Calculated properties

Zn10Si9As12P4Te4 in I-4 (gap: HSE06, wavelength: 800, thickness: 500) was studied in HSE06 (with r2SCAN's spin-orbit coupling added), where its calculated band gap including spin-orbit coupling equals 1.74 eV and its calculated direct–fundamental bandgap difference ΔE$_g$ with spin-orbit coupling (SOC) equals 0.01 eV.